Simulation summary

We ran r2SCAN on magnesium interstitial at the Lomer edge dislocation in silicon (Si) (space group Fd-3m, no. 227) (Burgers vector 1/2⟨110⟩, line along ⟨110⟩, glide plane (001), core structure: 5/7 ring, one defect per 15.4 Å of line) (remark: the crystal between the cell's cores is strongly sheared) and found that its shortest bond length of Mg at the dislocation core in the +1 charge state is 2.76 angstrom, its Löwdin charge on Mg at the dislocation core in charge state +1 is 1.43 e, its local magnetic moment of Mg at the dislocation core, charge state +1 (Hirshfeld partitioning) is 0.12 Bohr magnetons, its distance r from the core center, most stable site, charge state +1 is 1.2 angstrom and its Voronoi excess volume, before segregation, of its most favourable core site at charge +1 is 9.2 %. When a Zn atom (bonded to 4 O; 3.83 Å from the defect) at an O vacancy (charge 0; the missing O was bonded to 1 In, 1 Ga and 2 Zn; nearest metals Zn at 1.5 Å, Ga at 2.0 Å, Zn at 2.3 Å, In at 2.9 Å and Ga at 3.3 Å) in amorphous InGaZnO4 is calculated with LAK on r2SCAN geometries (remark: such values missed their lab check; a learned potential made the glass), the QCC C_Q for Zn-67 is 20.6 MHz.